Relaxed structures from a DFT study of these cases:
- bis(ethylcyclopentadienyl)ruthenium adsorbed on a full inhibitor layer of (dimethylamino)trimethylsilane (bound by SiMe3(NMe2) → SiC5H14N* + ½ H2; 2.0 per nm²) on bare tetragonal W2N(001), of the β-Mo2N type
- the reaction Ru(EtCp)2 → C14H17Ru* + H* (by C-H scission, on the surface's metal atoms; Ru(EtCp)2 = bis(ethylcyclopentadienyl)ruthenium) at a full inhibitor layer of (dimethylamino)trimethylsilane (bound by SiMe3(NMe2) → SiC5H14N* + ½ H2; 2.0 per nm²) on bare tetragonal W2N(001), of the β-Mo2N type
- bis(ethylcyclopentadienyl)ruthenium adsorbed on a full inhibitor layer of (dimethylamino)trimethylsilane (bound by SiMe3(NMe2) → SiC5H14N* + ½ H2; 2.0 per nm²), less one molecule per cell, on bare tetragonal W2N(001), of the β-Mo2N type
- the reaction Ru(EtCp)2 → C14H17Ru* + H* (by C-H scission, on the surface's metal atoms; Ru(EtCp)2 = bis(ethylcyclopentadienyl)ruthenium) at a full inhibitor layer of (dimethylamino)trimethylsilane (bound by SiMe3(NMe2) → SiC5H14N* + ½ H2; 2.0 per nm²), less one molecule per cell, on bare tetragonal W2N(001), of the β-Mo2N type

They can include metastable forms and reference structures, such as a clean host or a free molecule. Learned potentials proposed many of the starting structures, and made any amorphous part.

A slab (C29H60N35RuSi3W64, net moment 0.2 μB), relaxed in r2SCAN+rVV10 with the first 48 atoms held:
192
Lattice="12.1025 0 0 0 12.1025 0 0 0 30" pbc="T T F"
W 3.026 0 6
W 9.077 0 6
W 0 3.026 6
W 6.051 3.026 6
W 3.026 6.051 6
W 9.077 6.051 6
W 0 9.077 6
W 6.051 9.077 6
N 4.538 1.513 6.143
N 10.59 1.513 6.143
N 1.513 4.538 6.143
N 7.564 4.538 6.143
N 4.538 7.564 6.143
N 10.59 7.564 6.143
N 1.513 10.59 6.143
N 7.564 10.59 6.143
W 0 0 6.286
W 6.051 0 6.286
W 3.026 3.026 6.286
W 9.077 3.026 6.286
W 0 6.051 6.286
W 6.051 6.051 6.286
W 3.026 9.077 6.286
W 9.077 9.077 6.286
W 1.513 1.513 7.96
W 7.564 1.513 7.96
W 4.538 4.538 7.96
W 10.59 4.538 7.96
W 1.513 7.564 7.96
W 7.564 7.564 7.96
W 4.538 10.59 7.96
W 10.59 10.59 7.96
N 3.026 0 8.103
N 9.077 0 8.103
N 0 3.026 8.103
N 6.051 3.026 8.103
N 3.026 6.051 8.103
N 9.077 6.051 8.103
N 0 9.077 8.103
N 6.051 9.077 8.103
W 4.538 1.513 8.246
W 10.59 1.513 8.246
W 1.513 4.538 8.246
W 7.564 4.538 8.246
W 4.538 7.564 8.246
W 10.59 7.564 8.246
W 1.513 10.59 8.246
W 7.564 10.59 8.246
N 1.516 1.52 10.05
N 4.526 4.536 10.048
N 1.524 7.547 10.024
W 0.016 0.005 10.127
N 7.565 1.522 10.059
W 3.03 3.03 10.1
W 9.072 3.023 10.1
N 10.599 4.53 10.06
W 0.03 6.049 10.133
W 6.017 6.028 10.142
N 7.554 7.578 10.068
W 3 9.053 10.136
W 9.069 9.101 10.12
N 4.551 10.581 10.058
N 10.593 10.619 10.053
W 6.085 0.018 10.158
W 3.038 0.018 10.313
W 0.002 3.035 10.317
W 9.06 6.023 10.301
W 0.024 9.06 10.328
W 6.052 3.029 10.365
W 3.033 6.085 10.394
W 6.048 9.078 10.356
W 9.052 12.081 10.369
W 10.586 1.524 11.943
W 10.563 7.509 11.933
W 4.518 1.509 11.969
W 1.504 4.52 11.962
W 7.586 4.545 11.972
W 4.568 7.596 12.044
W 1.514 10.642 12.032
W 4.475 10.68 12.046
W 1.498 1.515 12.054
W 4.553 4.578 12.141
W 10.579 4.569 12.064
W 7.642 7.472 12.054
W 10.614 10.443 12.057
W 7.555 10.567 12.053
W 7.553 1.476 12.152
N 3.046 3.022 12.239
N 9.057 3.035 12.237
W 1.423 7.665 12.182
N 6.018 0.002 12.341
N 0.009 6.043 12.301
N 6.091 6.044 12.311
N 9.076 9.01 12.303
N 3.028 9.107 12.284
N 12.054 12.099 12.275
H 9.874 0.138 13.991
H 10.209 1.945 14.039
H 2.073 4.02 14.161
H 2.312 5.817 14.219
C 4.714 7.615 14.249
H 10.648 10.584 14.23
C 7.466 10.484 14.275
H 3.573 11.5 14.347
N 8.192 1.322 14.431
N 4.087 4.67 14.418
C 1.191 7.819 14.381
N 1.6 10.796 14.403
H 1.7 0.8 14.486
C 9.645 1.083 14.486
H 5.554 8.267 14.533
H 6.516 9.972 14.497
C 2.634 4.861 14.625
H 7.324 5.355 14.646
H 3.431 9.741 14.615
H 0.06 0.139 14.683
H 5.379 3.041 14.672
H 8.554 3.38 14.708
H 0.432 7.09 14.697
H 3.822 8.08 14.667
H 10.368 8.892 14.69
H 8.253 9.827 14.658
H 3.679 2.637 14.799
H 5.063 0.735 14.86
H 10.475 4.557 14.907
H 2.098 7.551 14.937
C 10.936 9.788 14.948
C 3.003 10.708 14.855
C 1.104 12.08 14.93
C 4.431 3.387 15.062
Si 0.659 9.405 15.113
C 7.98 2.58 15.18
H 6.937 2.855 15.163
Si 4.964 6.081 15.209
Si 7.386 12.011 15.284
H 10.02 1.066 15.515
H 12.064 5.003 15.475
C 6.747 5.639 15.53
H 10.389 6.882 15.565
C 5.665 0.466 15.729
H 2.368 4.816 15.69
C 11.038 4.843 15.818
H 7.214 6.549 15.924
H 10.534 10.174 15.892
H 3.079 10.879 15.936
H 1.242 0.031 16.017
H 0.622 2.456 16.069
H 8.315 2.482 16.218
H 4.472 3.47 16.156
H 5.168 11.742 16.245
H 6.856 4.862 16.292
H 5.686 1.312 16.419
C 10.453 6.137 16.36
H 9.442 5.985 16.74
C 11.892 2.571 16.75
C 11.01 3.699 16.775
C 4.221 6.31 16.924
H 3.19 6.67 16.882
H 9.28 11.564 16.927
C 0.998 9.414 16.97
C 8.218 11.809 16.962
H 11.069 6.53 17.172
H 2.025 9.128 17.208
H 4.808 7.092 17.416
H 0.343 8.666 17.43
H 0.788 10.369 17.463
H 7.712 10.979 17.465
H 8.102 0.59 17.595
H 4.257 5.431 17.57
C 11.463 1.633 17.741
C 10.041 3.453 17.802
H 3.336 3.513 17.881
H 11.916 0.677 17.962
H 2.261 1.274 18.094
H 9.232 4.113 18.076
H 4.019 1.162 18.29
C 10.316 2.182 18.393
H 1.848 5.665 18.367
C 3.101 1.556 18.732
Ru 12.016 3.495 18.72
C 3.173 3.072 18.867
C 1.436 5.003 19.114
H 9.757 1.714 19.189
H 4.046 3.344 19.475
C 1.955 3.71 19.455
H 2.963 1.07 19.699
C 0.3 5.269 19.935
H 11.798 6.162 19.916
C 1.129 3.19 20.503
C 0.11 4.145 20.795
H 1.251 2.234 20.988
H 11.437 4.038 21.538

A slab (C29H60N35RuSi3W64, net moment 0.2 μB), relaxed in r2SCAN+rVV10 with the first 48 atoms held:
192
Lattice="12.1025 0 0 0 12.1025 0 0 0 30" pbc="T T F"
W 3.026 0 6
W 9.077 0 6
W 0 3.026 6
W 6.051 3.026 6
W 3.026 6.051 6
W 9.077 6.051 6
W 0 9.077 6
W 6.051 9.077 6
N 4.538 1.513 6.143
N 10.59 1.513 6.143
N 1.513 4.538 6.143
N 7.564 4.538 6.143
N 4.538 7.564 6.143
N 10.59 7.564 6.143
N 1.513 10.59 6.143
N 7.564 10.59 6.143
W 0 0 6.286
W 6.051 0 6.286
W 3.026 3.026 6.286
W 9.077 3.026 6.286
W 0 6.051 6.286
W 6.051 6.051 6.286
W 3.026 9.077 6.286
W 9.077 9.077 6.286
W 1.513 1.513 7.96
W 7.564 1.513 7.96
W 4.538 4.538 7.96
W 10.59 4.538 7.96
W 1.513 7.564 7.96
W 7.564 7.564 7.96
W 4.538 10.59 7.96
W 10.59 10.59 7.96
N 3.026 0 8.103
N 9.077 0 8.103
N 0 3.026 8.103
N 6.051 3.026 8.103
N 3.026 6.051 8.103
N 9.077 6.051 8.103
N 0 9.077 8.103
N 6.051 9.077 8.103
W 4.538 1.513 8.246
W 10.59 1.513 8.246
W 1.513 4.538 8.246
W 7.564 4.538 8.246
W 4.538 7.564 8.246
W 10.59 7.564 8.246
W 1.513 10.59 8.246
W 7.564 10.59 8.246
N 1.517 1.522 10.049
N 1.526 7.547 10.024
W 0.015 0.006 10.126
N 7.565 1.52 10.059
W 3.031 3.031 10.102
W 9.072 3.022 10.099
N 4.526 4.537 10.051
N 10.6 4.53 10.061
W 6.017 6.026 10.142
W 0.032 6.051 10.136
N 7.554 7.577 10.067
W 3.001 9.052 10.128
W 9.069 9.1 10.12
N 4.551 10.579 10.056
N 10.593 10.619 10.053
W 6.084 0.015 10.159
W 3.04 0.019 10.312
W 0.005 3.036 10.318
W 9.061 6.025 10.3
W 0.02 9.057 10.326
W 6.053 3.028 10.363
W 3.032 6.083 10.397
W 6.05 9.079 10.356
W 9.052 12.081 10.369
W 10.586 1.524 11.942
W 10.56 7.51 11.934
W 4.521 1.511 11.971
W 1.506 4.519 11.966
W 7.587 4.544 11.97
W 4.566 7.595 12.043
W 1.52 10.639 12.022
W 4.475 10.681 12.046
W 1.499 1.508 12.054
W 4.558 4.568 12.145
W 10.579 4.569 12.064
W 7.637 7.474 12.054
W 10.616 10.444 12.056
W 7.558 10.566 12.055
W 7.551 1.479 12.152
N 3.044 3.019 12.241
N 9.057 3.035 12.237
W 1.411 7.658 12.181
N 6.02 0.001 12.342
N 0.003 6.039 12.307
N 6.09 6.042 12.31
N 9.076 9.01 12.303
N 3.025 9.1 12.271
N 12.056 12.094 12.274
H 9.862 0.14 13.953
H 10.21 1.945 14.036
H 2.065 4.032 14.163
H 2.321 5.83 14.168
C 4.688 7.606 14.248
H 10.699 10.64 14.225
C 7.472 10.485 14.279
H 3.621 11.472 14.31
H 1.765 0.801 14.432
N 8.194 1.324 14.429
N 4.078 4.67 14.431
C 1.176 7.827 14.383
N 1.636 10.799 14.384
C 9.645 1.076 14.468
H 6.522 9.973 14.499
C 2.625 4.884 14.61
H 7.324 5.342 14.601
H 5.496 8.288 14.554
H 3.45 9.713 14.592
H 0.119 0.164 14.676
H 8.554 3.382 14.693
H 0.385 7.126 14.686
H 3.771 8.031 14.652
H 10.389 8.943 14.663
H 8.259 9.827 14.66
H 3.677 2.631 14.777
H 5.374 3.068 14.81
C 3.041 10.69 14.826
H 5.075 0.747 14.87
H 10.363 4.664 14.87
C 10.961 9.831 14.938
C 1.167 12.096 14.9
H 2.06 7.523 14.956
C 4.387 3.396 15.105
Si 0.678 9.426 15.106
C 7.995 2.581 15.181
H 6.951 2.852 15.188
Si 4.974 6.078 15.207
H 11.986 5.101 15.346
Si 7.394 12.013 15.288
H 10.029 1.036 15.493
C 6.766 5.646 15.491
H 10.344 6.977 15.62
C 5.674 0.466 15.739
H 2.337 4.872 15.671
H 0.525 2.499 15.751
C 10.985 4.923 15.751
H 7.241 6.566 15.852
H 10.552 10.211 15.88
H 3.127 10.871 15.905
H 1.333 0.064 15.982
H 8.355 2.488 16.212
H 4.321 3.482 16.2
H 5.174 11.741 16.246
H 6.894 4.888 16.269
H 5.696 1.305 16.438
C 10.43 6.192 16.374
C 11.885 2.613 16.528
C 11.029 3.752 16.673
H 9.431 6.027 16.782
C 4.293 6.308 16.947
H 9.293 11.537 16.914
H 3.226 6.537 16.974
C 1.028 9.45 16.962
C 8.241 11.821 16.96
H 11.076 6.542 17.183
H 2.043 9.116 17.195
H 4.813 7.18 17.358
H 0.34 8.744 17.44
H 0.872 10.421 17.44
C 11.545 1.655 17.536
H 7.714 11.021 17.49
H 8.168 0.619 17.576
H 4.488 5.478 17.629
H 11.994 0.683 17.68
H 2.499 1.221 17.777
C 10.168 3.493 17.789
H 2.952 4.02 18.002
H 9.399 4.153 18.16
H 4.042 1.9 18.289
C 10.483 2.204 18.319
Ru 0.131 3.477 18.49
H 1.362 6.149 18.454
C 3.222 1.248 18.597
H 3.633 0.247 18.731
C 2.198 4.093 18.768
C 1.349 5.218 19
H 9.997 1.721 19.152
C 1.883 3.074 19.723
C 2.565 1.75 19.877
C 0.499 4.901 20.103
H 1.835 1.019 20.235
C 0.83 3.586 20.548
H 11.855 5.549 20.535
H 3.326 1.833 20.663
H 0.374 3.063 21.375

A slab (C15H42N35Si3W64, net moment 0.2 μB), relaxed in r2SCAN+rVV10 with the first 48 atoms held:
159
Lattice="12.1025 0 0 0 12.1025 0 0 0 25" pbc="T T F"
W 3.026 0 6
W 9.077 0 6
W 0 3.026 6
W 6.051 3.026 6
W 3.026 6.051 6
W 9.077 6.051 6
W 0 9.077 6
W 6.051 9.077 6
N 4.538 1.513 6.143
N 10.59 1.513 6.143
N 1.513 4.538 6.143
N 7.564 4.538 6.143
N 4.538 7.564 6.143
N 10.59 7.564 6.143
N 1.513 10.59 6.143
N 7.564 10.59 6.143
W 0 0 6.286
W 6.051 0 6.286
W 3.026 3.026 6.286
W 9.077 3.026 6.286
W 0 6.051 6.286
W 6.051 6.051 6.286
W 3.026 9.077 6.286
W 9.077 9.077 6.286
W 1.513 1.513 7.96
W 7.564 1.513 7.96
W 4.538 4.538 7.96
W 10.59 4.538 7.96
W 1.513 7.564 7.96
W 7.564 7.564 7.96
W 4.538 10.59 7.96
W 10.59 10.59 7.96
N 3.026 0 8.103
N 9.077 0 8.103
N 0 3.026 8.103
N 6.051 3.026 8.103
N 3.026 6.051 8.103
N 9.077 6.051 8.103
N 0 9.077 8.103
N 6.051 9.077 8.103
W 4.538 1.513 8.246
W 10.59 1.513 8.246
W 1.513 4.538 8.246
W 7.564 4.538 8.246
W 4.538 7.564 8.246
W 10.59 7.564 8.246
W 1.513 10.59 8.246
W 7.564 10.59 8.246
N 1.519 1.521 10.047
N 1.526 7.548 10.022
W 0.018 0.005 10.128
N 7.564 1.521 10.062
W 3.033 3.028 10.088
W 9.07 3.026 10.098
N 4.526 4.537 10.052
N 10.599 4.531 10.059
W 0.028 6.05 10.126
W 6.014 6.029 10.148
N 7.552 7.579 10.069
W 3.001 9.054 10.139
W 9.066 9.102 10.122
N 4.551 10.58 10.059
N 10.593 10.62 10.055
W 6.085 0.015 10.16
W 3.038 0.014 10.313
W 0.001 3.033 10.311
W 9.06 6.027 10.301
W 0.024 9.059 10.327
W 6.054 3.03 10.366
W 3.036 6.089 10.396
W 6.048 9.078 10.36
W 9.05 12.08 10.367
W 10.586 1.527 11.937
W 10.561 7.513 11.93
W 4.519 1.508 11.968
W 1.51 4.516 11.957
W 7.587 4.55 11.974
W 1.513 10.641 12.035
W 4.48 10.679 12.048
W 1.49 1.501 12.05
W 4.557 4.572 12.144
W 10.584 4.569 12.061
W 7.637 7.471 12.057
W 4.562 7.596 12.055
W 10.613 10.445 12.056
W 7.56 10.572 12.061
W 7.56 1.48 12.152
N 3.044 3.014 12.217
N 9.058 3.04 12.234
W 1.417 7.663 12.178
N 6.021 0.005 12.345
N 0.006 6.045 12.288
N 6.087 6.046 12.322
N 9.074 9.008 12.305
N 3.025 9.109 12.287
N 12.047 12.095 12.276
H 9.911 0.145 14.021
H 10.239 1.956 14.024
H 2.017 3.976 14.099
H 2.249 5.788 14.105
H 10.545 10.467 14.247
C 4.686 7.605 14.269
C 7.48 10.5 14.287
N 8.228 1.339 14.448
N 4.017 4.655 14.413
C 1.182 7.803 14.373
N 1.578 10.799 14.408
H 3.528 11.565 14.377
H 1.625 0.807 14.5
C 9.679 1.102 14.492
C 2.556 4.842 14.549
H 5.568 8.207 14.538
H 6.522 10.003 14.509
H 3.442 9.799 14.614
H 0.003 0.1 14.662
H 3.688 2.592 14.685
H 8.595 3.402 14.7
H 7.204 5.322 14.712
H 0.414 7.077 14.687
H 3.827 8.132 14.68
H 8.256 9.828 14.664
H 10.381 8.795 14.803
H 5.117 0.758 14.871
H 5.354 3.108 14.882
H 2.089 7.522 14.92
C 2.981 10.75 14.869
C 1.045 12.072 14.931
C 10.921 9.729 14.986
C 4.329 3.381 15.089
Si 0.656 9.388 15.11
C 8.019 2.607 15.18
H 6.976 2.882 15.156
Si 4.86 6.066 15.245
Si 7.424 12.026 15.302
H 10.063 1.105 15.52
H 2.24 4.833 15.599
C 6.632 5.605 15.6
C 5.703 0.476 15.748
H 10.555 10.141 15.932
H 1.162 0.024 16.021
H 7.116 6.498 16.01
H 3.045 10.9 15.953
H 8.348 2.524 16.225
H 4.164 3.442 16.174
H 5.2 11.739 16.235
H 6.721 4.815 16.349
H 5.706 1.308 16.455
C 4.044 6.247 16.934
H 3.021 6.625 16.876
H 9.334 11.516 16.897
C 1.008 9.389 16.964
C 8.292 11.83 16.964
H 2.039 9.108 17.19
H 0.366 8.631 17.423
H 4.035 5.329 17.527
H 4.626 6.984 17.496
H 0.794 10.337 17.465
H 7.76 11.046 17.511
H 8.25 0.63 17.579

A slab (C29H60N35RuSi3W64, net moment 0.3 μB), relaxed in r2SCAN+rVV10 with the first 48 atoms held:
192
Lattice="12.1025 0 0 0 12.1025 0 0 0 30" pbc="T T F"
W 3.026 0 6
W 9.077 0 6
W 0 3.026 6
W 6.051 3.026 6
W 3.026 6.051 6
W 9.077 6.051 6
W 0 9.077 6
W 6.051 9.077 6
N 4.538 1.513 6.143
N 10.59 1.513 6.143
N 1.513 4.538 6.143
N 7.564 4.538 6.143
N 4.538 7.564 6.143
N 10.59 7.564 6.143
N 1.513 10.59 6.143
N 7.564 10.59 6.143
W 0 0 6.286
W 6.051 0 6.286
W 3.026 3.026 6.286
W 9.077 3.026 6.286
W 0 6.051 6.286
W 6.051 6.051 6.286
W 3.026 9.077 6.286
W 9.077 9.077 6.286
W 1.513 1.513 7.96
W 7.564 1.513 7.96
W 4.538 4.538 7.96
W 10.59 4.538 7.96
W 1.513 7.564 7.96
W 7.564 7.564 7.96
W 4.538 10.59 7.96
W 10.59 10.59 7.96
N 3.026 0 8.103
N 9.077 0 8.103
N 0 3.026 8.103
N 6.051 3.026 8.103
N 3.026 6.051 8.103
N 9.077 6.051 8.103
N 0 9.077 8.103
N 6.051 9.077 8.103
W 4.538 1.513 8.246
W 10.59 1.513 8.246
W 1.513 4.538 8.246
W 7.564 4.538 8.246
W 4.538 7.564 8.246
W 10.59 7.564 8.246
W 1.513 10.59 8.246
W 7.564 10.59 8.246
W 9.067 3.009 10.018
N 10.605 4.512 10.046
N 4.542 4.555 10.048
N 1.518 7.551 10.02
N 4.547 10.583 10.042
N 10.579 10.6 10.047
N 1.52 1.516 10.052
N 7.564 1.526 10.071
W 3.047 3.03 10.09
N 7.559 7.577 10.069
W 3.001 9.057 10.082
W 9.053 9.066 10.083
W 0.002 12.093 10.133
W 6.076 0.023 10.163
W 0.014 6.066 10.171
W 6.069 6.068 10.166
W 3.042 0.022 10.31
W 12.088 3.032 10.307
W 9.098 6.007 10.289
W 0.03 9.085 10.317
W 6.036 3.024 10.357
W 3.035 6.092 10.381
W 6.035 9.104 10.376
W 9.058 12.085 10.35
W 10.577 1.546 11.923
W 1.525 4.525 11.949
W 7.606 4.509 11.93
W 1.461 1.513 12.043
W 4.526 1.539 11.96
W 4.539 7.582 12.041
W 10.511 7.573 11.998
W 10.674 10.547 12.037
W 1.561 10.634 11.997
W 4.5 10.677 12.046
N 9.066 3 12.115
W 4.496 4.529 12.135
W 10.602 4.659 12.109
W 7.582 10.565 12.051
W 7.52 1.409 12.154
N 3.013 2.985 12.235
W 7.626 7.377 12.208
W 1.387 7.658 12.168
N 3.025 9.093 12.206
N 9.059 9.107 12.203
N 12.083 0.002 12.318
N 6.035 5.968 12.314
N 0.023 6.067 12.347
N 5.987 12.1 12.356
C 9.126 6.672 13.632
H 7.156 7.85 13.779
H 10.161 1.948 14.007
H 1.878 3.916 14.039
H 8.619 4.58 13.988
C 9.5 5.258 13.982
H 2.122 5.74 13.997
H 3.848 11.61 14.035
H 9.914 0.124 14.055
H 2.074 0.873 14.35
C 4.521 7.565 14.258
H 3.752 9.812 14.331
C 7.439 10.45 14.267
N 1.902 10.875 14.33
N 8.171 1.257 14.427
N 3.865 4.609 14.417
C 1.226 7.91 14.36
H 6.479 9.935 14.417
C 9.633 1.084 14.494
C 2.405 4.8 14.476
H 6.767 4.902 14.505
H 3.652 2.525 14.64
H 0.292 7.39 14.565
C 9.788 7.482 14.636
H 3.626 8.058 14.625
H 5.387 8.169 14.571
C 3.349 10.79 14.595
H 0.425 0.268 14.666
H 9.755 8.557 14.652
H 8.188 9.754 14.653
H 10.837 10.373 14.694
C 1.479 0.087 14.855
H 1.981 7.36 14.93
H 6.852 2.796 14.957
H 8.548 3.256 14.981
H 5.096 0.785 15.094
H 11.669 3.79 15.063
C 7.848 2.465 15.214
H 5.202 3.166 15.181
C 4.138 3.359 15.154
Si 4.706 6.024 15.217
Si 1.064 9.514 15.219
C 10.218 5.319 15.312
Si 7.412 11.942 15.309
C 6.474 5.466 15.389
H 7.051 6.417 15.372
H 10.004 1.125 15.526
H 2.034 4.823 15.507
C 10.59 6.677 15.516
C 11.446 10.148 15.58
H 3.569 10.967 15.65
H 1.686 0.172 15.93
C 5.746 0.444 15.899
C 11.008 4.163 15.864
H 10.344 3.325 16.097
H 11.401 7.022 16.141
H 3.754 3.408 16.182
H 10.909 9.394 16.157
H 11.499 11.053 16.19
H 7.912 2.276 16.291
H 6.67 4.868 16.279
H 5.258 11.72 16.42
Ru 8.773 6.6 16.538
H 5.857 1.254 16.623
H 9.364 11.289 16.758
H 0.45 5.282 16.914
C 3.955 6.179 16.94
H 2.894 6.438 16.913
H 2.882 9.028 16.889
C 1.864 9.421 16.925
C 8.38 11.732 16.911
C 11.832 4.483 17.103
H 6.723 8.556 17.335
H 0.287 3.606 17.439
H 8.506 0.555 17.48
H 4.46 6.998 17.46
H 1.277 8.725 17.536
H 1.882 10.376 17.458
H 7.81 11.047 17.545
H 4.072 5.282 17.554
H 9.326 9.224 17.586
C 7.507 7.929 17.738
H 8.841 3.472 17.829
H 11.188 4.812 17.92
C 8.888 8.276 17.853
H 6.428 6.056 18.307
C 7.355 6.608 18.267
C 9.574 7.15 18.424
H 7.262 3.672 18.588
C 8.615 6.115 18.705
H 10.626 7.109 18.673
C 8.335 3.599 18.787
H 8.501 2.71 19.399
C 8.857 4.854 19.475
H 9.929 4.749 19.662
H 8.388 4.955 20.461

A slab (C29H60N35RuSi3W64, net moment 0.1 μB), relaxed in r2SCAN+rVV10 with the first 48 atoms held:
192
Lattice="12.1025 0 0 0 12.1025 0 0 0 30" pbc="T T F"
W 3.026 0 6
W 9.077 0 6
W 0 3.026 6
W 6.051 3.026 6
W 3.026 6.051 6
W 9.077 6.051 6
W 0 9.077 6
W 6.051 9.077 6
N 4.538 1.513 6.143
N 10.59 1.513 6.143
N 1.513 4.538 6.143
N 7.564 4.538 6.143
N 4.538 7.564 6.143
N 10.59 7.564 6.143
N 1.513 10.59 6.143
N 7.564 10.59 6.143
W 0 0 6.286
W 6.051 0 6.286
W 3.026 3.026 6.286
W 9.077 3.026 6.286
W 0 6.051 6.286
W 6.051 6.051 6.286
W 3.026 9.077 6.286
W 9.077 9.077 6.286
W 1.513 1.513 7.96
W 7.564 1.513 7.96
W 4.538 4.538 7.96
W 10.59 4.538 7.96
W 1.513 7.564 7.96
W 7.564 7.564 7.96
W 4.538 10.59 7.96
W 10.59 10.59 7.96
N 3.026 0 8.103
N 9.077 0 8.103
N 0 3.026 8.103
N 6.051 3.026 8.103
N 3.026 6.051 8.103
N 9.077 6.051 8.103
N 0 9.077 8.103
N 6.051 9.077 8.103
W 4.538 1.513 8.246
W 10.59 1.513 8.246
W 1.513 4.538 8.246
W 7.564 4.538 8.246
W 4.538 7.564 8.246
W 10.59 7.564 8.246
W 1.513 10.59 8.246
W 7.564 10.59 8.246
N 10.62 4.532 10.046
N 4.557 4.566 10.048
W 6.05 6.054 10.034
N 1.505 7.547 10.006
N 4.546 10.569 10.029
W -0.001 0.002 10.127
W 6.075 0.007 10.14
N 1.53 1.529 10.057
N 7.559 1.518 10.07
W 9.072 3.015 10.141
W 3.074 3.051 10.125
W 0.017 6.071 10.112
N 7.56 7.548 10.118
W 3.003 9.061 10.095
N 10.579 10.591 10.061
W 9.033 9.056 10.17
W 3.033 0.013 10.306
W 12.052 3.007 10.311
W 9.052 5.976 10.304
W 0.033 9.081 10.323
W 6.035 3.016 10.36
W 3.025 6.089 10.367
W 6.058 9.103 10.374
W 9.063 12.09 10.355
W 10.59 1.508 11.949
W 1.448 4.542 11.926
W 7.49 4.553 11.936
W 1.456 1.517 12.041
W 4.549 1.503 11.952
W 4.583 7.523 12.017
W 10.598 7.499 11.961
W 10.657 10.555 12.044
W 1.547 10.659 11.998
W 4.517 10.67 12.035
W 4.359 4.436 12.126
W 10.491 4.536 12.069
N 6.033 6.012 12.143
W 1.544 7.732 12.14
W 7.547 10.591 12.064
W 7.586 1.481 12.161
W 7.839 7.556 12.25
N 3.073 9.144 12.217
N 6.04 0.023 12.328
N 12.078 0.007 12.336
N 2.955 2.918 12.283
N 9.034 3.022 12.298
N 0.019 6.053 12.251
N 9.168 9.164 12.341
C 9.211 6.766 13.833
H 7.131 7.871 13.762
H 1.678 3.88 13.993
H 1.946 5.703 13.983
H 3.921 11.676 13.967
H 9.931 0.082 14.127
H 10.175 1.895 14.079
C 4.552 7.496 14.231
H 2.089 0.918 14.333
H 6.347 4.535 14.289
H 8.65 4.659 14.269
C 1.396 7.97 14.316
H 3.854 9.878 14.311
C 7.403 10.441 14.287
N 1.988 10.918 14.331
N 3.672 4.547 14.395
C 2.218 4.75 14.444
C 9.397 5.425 14.376
H 0.427 7.501 14.393
H 6.445 9.922 14.44
N 8.187 1.215 14.498
C 10.27 7.52 14.508
H 5.49 7.978 14.548
H 10.37 8.589 14.471
C 9.648 1.04 14.571
H 3.728 8.101 14.587
H 8.163 9.731 14.629
C 3.443 10.86 14.558
H 0.477 0.259 14.714
H 3.409 2.476 14.653
C 1.543 0.117 14.864
H 8.467 3.239 14.936
H 2.069 7.344 14.907
H 11.022 10.467 14.896
H 6.998 6.009 15.026
H 6.818 2.661 15.141
H 4.998 3.069 15.119
C 3.94 3.296 15.138
H 11.663 3.578 15.236
C 6.28 5.203 15.161
Si 4.583 5.926 15.16
Si 1.242 9.531 15.249
H 5.114 0.793 15.268
C 7.86 2.415 15.28
C 10.49 5.344 15.324
C 11.026 6.659 15.404
Si 7.426 11.901 15.369
H 1.838 4.762 15.471
H 10.017 1.074 15.604
H 3.688 11.063 15.6
C 11.645 10.144 15.738
H 1.787 0.219 15.931
C 5.792 0.421 16.036
C 11.044 4.111 15.973
H 6.557 4.637 16.049
H 11.869 6.94 16.012
H 3.6 3.368 16.18
H 10.222 3.433 16.216
Ru 9.132 6.768 16.252
H 11.104 9.356 16.264
H 8.066 2.28 16.351
H 11.744 10.99 16.423
H 5.309 11.696 16.562
H 9.395 11.139 16.73
H 5.948 1.213 16.771
H 7.182 8.902 16.802
H 3.165 9.028 16.796
C 3.859 6.092 16.899
H 2.78 6.263 16.868
C 2.147 9.41 16.898
C 8.448 11.642 16.931
H 0.573 5.073 17.059
C 11.858 4.371 17.235
H 6.339 6.41 17.304
C 7.743 8.131 17.31
H 4.286 6.961 17.404
H 2.19 10.361 17.438
H 8.659 0.462 17.479
H 4.044 5.219 17.533
H 1.603 8.705 17.536
H 0.193 3.443 17.609
C 7.303 6.811 17.56
H 7.876 11 17.606
C 9.077 8.247 17.821
H 9.678 9.142 17.836
H 7.585 4.095 18.03
H 11.233 4.796 18.02
C 8.35 6.069 18.181
C 9.448 6.976 18.362
H 9.218 4.182 18.663
C 8.24 4.669 18.694
H 10.389 6.746 18.841
C 7.686 4.626 20.12
H 6.695 5.083 20.162
H 7.604 3.599 20.48
H 8.334 5.177 20.804
